Within r2SCAN with semicore states, an O atom (bonded to 2 Ga and 1 Zn at 1.82 to 2.00 Å) in amorphous In-Ga-Zn-O (In:Ga:Zn = 1:3:6) (defect-free, melt-quenched sample 1) (remark: such values missed their lab check; a learned potential made the glass) is found to have a ¹⁷O quadrupolar coupling constant C_Q of 5.15 MHz.

Within rev-vdW-DF2, cyclo[C(C)CCCHCHCH](ads) → CCCHCHCHCC(ads) on Ru(10-15) (remark: not checked against measurements) is found to have an energy change of the surface reaction, each species adsorbed on its own of 0.13 eV.

Within optB88-vdW on rev-vdW-DF2 geometries, an ordered monolayer of the phosphonic acid C11H25O4P (R-PO(OH)2 → RPO3H* + ½ H2, R = 11-hydroxyundecyl) on bare Co(0001) (3.17 molecules per nm², 1 per cell) (remark: not checked against measurements; noisy by about 0.05 eV) is found to have a work function of the surface without the monolayer of 5.24 eV.

Within PBE0-D3(BJ)//ωB97X-D3(BJ), Rh(OH)⁻ formation by electron attachment to gas-phase RhCl(OH) with loss of a neutral chlorine atom (remark: not checked against measurements; a ground state's spin is unsure) is found to have a thermodynamic threshold energy at 0 K of 2.58 eV.

Within PBE0-D3(BJ)//ωB97X-D3(BJ), an intermediate of the gas-phase ligand exchange TiCl4 + Al(N(CH3)2)3 → Ti(N(CH3)2)Cl3 + Al(N(CH3)2)2Cl (on the singlet surface, new bonds made with the old ones still present) (remark: not checked against measurements) is found to have a 298 K enthalpy referenced to the isolated reactants of -125.9 kJ mol⁻¹.

1/6[11-2](111) slip in carborundum (SiC) (F-43m) (glide set, ε<sub>zz</sub> = +3% with z normal to the slip plane, energies as enthalpies at the resulting constant σ<sub>zz</sub>) was studied in HSE06 on r2SCAN geometries (remark: not checked against measurements), where its unstable stacking energy, atoms relaxed only perpendicular to the fault plane equals 2945 mJ/m² and its generalized stacking fault energy (GSFE) at the end of the slip path, relaxed only normal to the fault plane equals -15.9 mJ/m².

Within LAK on r2SCAN geometries, an O atom (bonded to 2 In, 1 Ga and 1 Zn; 3.57 Å from the defect) at interstitial H (charge -1; as a hydroxyl; nearest metals In at 2.3 Å, Zn at 2.5 Å, In at 2.6 Å, Zn at 2.8 Å and In at 2.9 Å) in amorphous In-Ga-Zn-O (In:Ga:Zn = 4:2:3) (remark: such values missed their lab check; a learned potential made the glass; metals trap two of the electrons, and in HSE06 such forms are almost never as stable as charge +1; includes a lasting rearrangement of the glass; the sign means little, as η is near 1) is found to have a ¹⁷O quadrupolar coupling constant C_Q of 1.91 MHz.

Within r2SCAN+rVV10, CH2 adsorbed on bare Si(100), with buckled dimers (p(2×2)) (coverage 0.85 per nm², intact) (remark: this method missed its lab check) is found to have an energy of adsorption, negative when adsorption is favorable of -4.82 eV.

gaseous Ti(OMe)2⁺ (doublet, cation of: dimethoxotitanium) was studied in ωB97X-D3(BJ), where its ZPE correction equals 2.292 eV.

the first transition state in the aqueous cleavage of the Si-C bond of SiF3-CH(SiH3)2 (a cluster model of SiC or SiCO) by acid hydrolysis with H3O⁺ (3 further explicit waters, etchant at 1 mol/L, associative path; at this point: Si-O forms and 2 H transfers) was studied in B3LYP-D4/C-PCM, where its Si-C bond distance (bond to the leaving group) equals 1.862 Å, its magnitude of the imaginary frequency ν‡ equals 352 cm^-1, its length of the partially formed Si-O bond equals 1.902 Å and its entering group–reaction centre–leaving group angle equals 90 deg.

HfCl4 adsorbed on a full inhibitor layer of 1,2,4-triazole (bound by triazole → C2H2N3* + ½ H2; 5.4 per nm²), less one molecule per cell, on bare Cu(111) (1.48 nm² cell, gas at 10 Pa) was studied in transition-state theory on r2SCAN+rVV10 (remark: not checked against measurements; the inhibitors move aside, over an unknown barrier; with estimated vibrations), where its lg θ<sub>eq</sub> for molecular adsorption at 250 °C, with no reactions considered equals 0.0.

An O atom (bonded to 1 In, 2 Ga and 1 Zn; 2.90 Å from the defect) at an O vacancy holding two H (charge +2; as one H on metal and a hydroxyl; the missing O was bonded to 2 In, 1 Ga and 1 Zn; nearest metals In at 2.0 Å, Zn at 2.1 Å, Ga at 2.3 Å, In at 2.8 Å and Zn at 3.2 Å) in amorphous InGaZnO<sub>4</sub> (a-InGaZnO<sub>4</sub>) was studied in r²SCAN (remark: not checked against measurements; a learned potential made the glass; without the cell's charged background, about 0.2 eV higher per unit of positive charge; with the core hole its sign may differ), where its initial-state ΔBE(O 1s) vs. the O mean in the defect-free film equals 0.17 eV and its initial-state ΔBE(O 1s) vs. the same atom without the defect equals 0.27 eV.

Within r2SCAN+rVV10, the reaction OH* + EtSH → SEt* + H2O (surface group's replacement) on bixbyite-structure Y<sub>2</sub>O<sub>3</sub>(111) surface hydroxylated with 3.1 bridge-bonded OH per nm² (1.94 nm² slab cell) (remark: not checked against measurements; the product isn't quite the equation's) is found to have a reaction energy with both reactants and products at infinite separation of -0.25 eV, a reaction energy to the adsorbed product state, referenced to the separated reactants, before desorption of -0.86 eV and an E<sub>des</sub> of the gaseous product of 0.61 eV.

Within rev-vdW-DF2, the reaction SiHI2* → SiHI* + I* on Si-terminated PtSi(011) (axes b < a < c) (remark: the saddle has no imaginary mode on a rigid slab) is found to have a stretched Si-I bond length in the TS geometry (bond breaking) of 2.77 Å, a transition-state net Bader charge of the adsorbate of 0.09 e and a zero-point energy correction to the forward activation energy of -0.02 eV.

H<sub>2</sub>Se adsorbed on hydroxylated monoclinic HfO<sub>2</sub>(-111) with 2.3 × 10¹⁴ terminal and 2.3 × 10¹⁴ bridging OH per cm² (non-dissociative adsorption, θ = 0.76 nm⁻²) was studied in r2SCAN+rVV10 (remark: not checked against measurements; at best metastable, as a reacted form is lower in r2SCAN+rVV10), where its energy of adsorption, negative when adsorption is favorable equals -0.74 eV.

Within HSE06 (partly with r2SCAN force constants) + T-matrix and Boltzmann transport, an interstitial aluminum atom (Al<sub>i</sub>) in zinc-blende boron monoarsenide (net charge +1 per defect, number density 1 x 10^20/cm^3, scattering by free charge carriers excluded) (remark: the same calculation in r2SCAN missed its lab check on dopants that give free carriers; rough, as its electronic state depends on the k-points; the force constants are rough) is found to have a κ<sub>lat</sub> at 300 K with boundary scattering (L = 20 nm) of 16.0 W/(m·K), a κ<sub>lat</sub> at 300 K with boundary scattering (L = 100 nm) of 35.6 W/(m·K) and a κ<sub>lat</sub> at 300 K with boundary scattering (L = 1000 nm) of 66.4 W/(m·K).

Within r2SCAN-D4/SMD//B3LYP-D4 with no outer waters, the reaction [Ru(H<sub>2</sub>O)<sub>6</sub>]³⁺ + C<sub>2</sub>H<sub>3</sub>O<sub>2</sub>⁻ ⇌ [Ru(C<sub>2</sub>H<sub>3</sub>O<sub>2</sub>)(H<sub>2</sub>O)<sub>5</sub>]²⁺ + H<sub>2</sub>O in aqueous solution (ligand, in any protonation state: acetate) (remark: the same calculation in ωB97M-V/SMD missed its lab check; the method's mean absolute error on like measurements is 8.8 log units) is found to have a log₁₀ K<sub>bind</sub> (25 °C) of 18.5.

dissociative attachment of an electron to an isolated BH<sub>3</sub>(AsH<sub>3</sub>) molecule to give atomic hydrogen and the rearranged anion BH<sub>2</sub>(AsH<sub>3</sub>)⁻ was studied in B2GP-PLYP-D3(BJ)//ωB97X-D3(BJ) (remark: not checked against measurements), where its thermodynamic threshold energy at 0 K equals 0.57 eV.

PF<sub>3</sub>(ads) on Pt(111) was studied in r2SCAN+rVV10//rev-vdW-DF2 (remark: the same calculation in rev-vdW-DF2 missed its lab check on binding energies), where its harmonic ΔG<sub>ads</sub> at 200 °C, 10 Pa equals -0.99 eV, its harmonic ΔG<sub>ads</sub> at 300 °C, 10 Pa equals -0.73 eV and its harmonic ΔG<sub>ads</sub> at 400 °C, 10 Pa equals -0.49 eV.

1/2[1-11](110) slip in Al1 Ir1 (Pm-3m) (in-plane biaxial strain of +2% (positive = tensile)) was studied in r²SCAN (remark: not checked against measurements; the energy rises all the way to the end), where its unstable stacking energy, atoms relaxed only perpendicular to the fault plane equals 1612 mJ/m² and its fractional slip displacement at the energy maximum, relaxed only along the plane normal equals 1.

A cadmium-on-silicon substitution (Cd<sub>Si</sub>) in α-trisilicon tetranitride (6c site, 4 nitrogen neighbours, average distance 1.73 Å, chemical potentials fixed at the pure-element values) was studied in rev-vdW-DF2 with HSE06 band edges (remark: not converged with the cell's size; not checked against measurements), where its ΔH<sub>f</sub> (E<sub>F</sub> = E<sub>VBM</sub> + E<sub>g</sub>/2) equals 5.62 eV and its lowest-formation-energy charge state at midgap equals -2 e.

Within r2SCAN ΔSCF, a Ga atom (with a share of the trapped electrons; neighbours O at 1.89, 1.91 and 2.02 Å; nearest metal Ga at 2.43 Å; 3.52 Å from the defect) at interstitial H (charge -1; as a hydroxyl; nearest metals Ga at 2.5 Å, In at 2.6 Å, Ga at 2.7 Å, Ga at 3.0 Å and Ga at 3.1 Å) in amorphous indium-gallium oxide (1:5 In:Ga) (remark: not checked against measurements; a learned potential made the glass; metals trap two of the electrons, and in HSE06 such forms are almost never as stable as charge +1; without the cell's charged background, about 0.2 eV higher per unit of positive charge) is found to have a XPS chemical shift ΔE<sub>b</sub> of the Ga 2p level relative to its mean in the defect-free film of -0.67 eV.

An interstitial tantalum atom (Ta<sub>i</sub>) in h-boron nitride was studied in r2SCAN+rVV10, where its Bader charge of the Ta atom in charge state +2 equals 1.55 e, its Bader charge of the Ta atom in charge state +1 equals 1.28 e, its Bader charge of the Ta atom in charge state 0 equals 1.09 e and its Bader charge of the Ta atom in charge state -1 equals 0.73 e.

polar orthorhombic (Pca21) HfO2 with Ti on 12.5% of the cation sites (stress-free, one quasi-random Hf28Ti4O64 cell, single domain, axis 1 the long one and 3 along the polarization as counted from fluorite) was studied in GGA-PBEsol (remark: not checked against measurements), where its C11 equals 325 GPa, its C22 equals 384 GPa, its C33 equals 373 GPa, its C23 equals 118 GPa, its C13 equals 85 GPa and its C12 equals 121 GPa.

Within r2SCAN+rVV10, Y substituting for Zr paired with an O vacancy at the 180° domain wall on (100) in polar orthorhombic (Pca2₁) ZrO<sub>2</sub> (DW with no tetragonal-mode reversal or polar-layer shift, charge state +1, complex at (0, 0, 0) and (0.25, -0.25, 0.25) of the nonpolar parent, 3-coordinate O site, 51 Å² of DW per complex) (remark: not checked against measurements; the defect changes its form as the wall passes; a layer can be half reversed, so the wall's places are only nominal; the wall slides freely from some places; the fixed cell favours places midway through a step; the wall is held partway through a step, so it depends on the defects' spacing; uncorrected for its images' field, which can attract the wall) is found to have a defect–domain-wall binding energy (positive = attractive) of 0.547 eV.

the reaction of MoO<sub>2</sub>Cl<sub>2</sub> with HCOOH to form MoO<sub>2</sub>(HCOO)Cl and HCl in the gas phase was studied in r2SCAN-D4//ωB97X-D3(BJ) (remark: the same calculation in ωB97M-V missed its lab check on transition metals' reaction enthalpies), where its Δ<sub>r</sub>H(298 K) equals 22.1 kJ mol⁻¹.

one Mo atom on free-standing monolayer 1H-MoSe2 with a vacancy of one Mo and three of its Se neighbours (cut from the upper face) was studied in rev-vdW-DF2 on r2SCAN+rVV10 geometries (remark: the same calculation in r2SCAN+rVV10 missed its lab check), where its E<sub>ads</sub> at the most favorable site, referenced to the isolated atom, positive for binding equals 7.13 eV and its ΔE at the most stable site, relative to an adatom on the defect-free sheet equals -6.02 eV.

The reaction O-HfCl3* + H2O → O-HfCl2(OH)* + HCl (co-reactant's ligand exchange; following O-H* + HfCl4 → O-HfCl3* + HCl; the grafted Hf is bonded to two O and one OH of the surface) on hydroxylated m-ZrO<sub>2</sub>(001) (7.5 bridging OH nm⁻²) (1.07 nm² slab cell) was studied in r2SCAN+rVV10 (remark: this method missed its lab check on barriers; a higher saddle may lie on the way; a lower path may exist; other bonds change too; the barrier may be largely the molecule's release from another site), where its barrier height referenced to the adsorbed state equals 0.97 eV, its relative energy of the transition state (zero = separated reactants) equals -0.30 eV, its E<sub>a</sub>,rev (from an intermediate) equals 0.81 eV and its overall barrier height, largest energy difference between any state and a later, higher one, counting desorption equals 1.24 eV.

the rupture of the Si–N linkage of SiF<sub>3</sub>–N(SiH<sub>3</sub>)<sub>2</sub> (a molecular model of silicon nitride) on reaction with the F⁻ ion in water (3 additional explicit water molecules, 1 M etchant, associative mechanism) was studied in r2SCAN-D4/SMD//B3LYP-D4 (remark: this method missed its lab check; no saddle was found, so a constrained structure stands in for it; in ωB97M-V/SMD it lies below a neighboring minimum, so is no barrier from that side), where its relative Gibbs energy of TS1 (Si-F formation, 25 °C, separated reactants taken as zero) equals 29.6 kJ mol⁻¹.

Within optB88-vdW//rev-vdW-DF2, the reaction 4 MoOCl3(g) + 8 HCOOH(g) → Mo(s) + 3 MoCl4(g) + 8 CO2(g) + 4 H2(g) + 4 H2O(g) (remark: this method missed its lab check, putting depositions too far uphill) is found to have a ZPE-uncorrected reaction energy (electronic energies only) of 0.35 eV, a free energy change of the reaction at 200 °C, 1 bar of each gas of -3.92 eV, a free energy change of the reaction at 300 °C, 1 bar of each gas of -4.64 eV and a free energy change of the reaction at 400 °C, 1 bar of each gas of -5.38 eV.

the decomposition of surface-bound CHCH<sub>2</sub>CH<sub>2</sub>C to surface-bound CCH<sub>2</sub>CH<sub>2</sub>C and hydrogen adatom on Ir(211) was studied in RPBE//rev-vdW-DF2, where its activation energy (E<sub>a</sub>) relative to the adsorbed reactant state equals 0.39 eV.

Within r2SCAN + harmonic transition-state theory, intact Ga–O bond near the amorphous Al<sub>2</sub>O<sub>3</sub>/amorphous In<sub>3</sub>GaZn<sub>2</sub>O<sub>8</sub> interface (0.4 Å into the amorphous Al2O3 from interface 1, total charge 0, reaction: Ga-O + HF → Ga-F + H-O) (remark: one path at one site in one model; the end is hardly a minimum; only H's modes are counted, with one too many at the saddle; no tunnelling; not checked against measurements) is found to have a reverse H/D kinetic isotope effect at 125 °C of 1.1 and a reverse H/D kinetic isotope effect at 400 °C of 1.1.